First-principles data

Fe₆C [C2/m] by r2SCAN -> shear modulus μ 79 GPa, elastic modulus 208 GPa
GaErCs₂Br₆ [P2₁/c] by r2SCAN -> volume per atom 38.0 Å3/atom